compound, system, functional, remark, result
a-HfO2, "Pd_Hf, site-averaged", hybrid DFT (HSE06), this method missed its lab check; a learned potential made the glass; often inside a band, "vertical trap level above the valence band edge for q = -3 → -4 5.63 eV; -3 → -4 charge transition level below the conduction band bottom, atoms fixed in the relaxed structure of charge state -3 -0.01 eV"
amorphous Si3N4, "N vacancy, mean over sites", hybrid DFT (HSE06), this method missed its lab check in oxides; a learned potential made the glass; only 1 of 12 sites gave a value, "vertical trap level above the valence band edge for q = +1 → +2 -0.87 eV; +1 → +2 charge transition level below the conduction band bottom, atoms fixed in the relaxed structure of charge state +1 5.01 eV"
a-HfSiO4, "Ni_Hf, site-averaged", hybrid DFT (HSE06), this method missed its lab check; a learned potential made the glass, "vertical trap level above the valence band edge for q = -2 → -1 0.66 eV; -2 → -1 charge transition level below the conduction band bottom, atoms fixed in the relaxed structure of charge state -2 5.29 eV; vertical trap level above the valence band edge for q = -3 → -2 3.73 eV; -3 → -2 charge transition level below the conduction band bottom, atoms fixed in the relaxed structure of charge state -3 2.21 eV"
a-TiO2, "C_i, site-averaged", hybrid DFT (HSE06), this method missed its lab check; a learned potential made the glass, "vertical trap level above the valence band edge for q = +2 → +3 0.02 eV; +2 → +3 charge transition level below the conduction band bottom, atoms fixed in the relaxed structure of charge state +2 4.24 eV"